Calculated properties

We ran r2SCAN+U+rVV10 on Mn7V4O16(OH)3 [P63mc] and found that its density is 3.86 g/cm³, its energy above competing phases is 9 meV/atom and its states at Fermi level is 0.17 per eV per atom. We ran DFT-r2SCAN on LiNpN2 [I41/amd] and found that its largest atomic moment is 1.97 μB, its magnetisation is 0.45 T, its size of the spin polarisation at Fermi level is 100 % and its lead of parallel spins over the best other order is 36 meV per magnetic atom. When Na2Sr2(O2)3 [I213] is calculated with DFT-r2SCAN, the density is 3.95 g/cm³, the energy above competing phases is 68 meV/atom and the cohesive energy is 3.95 eV/atom. We ran HSEsol on NbTeCl [Pnma] and found that its density is 5.70 g/cm³ and its energy above competing phases is 31 meV/atom.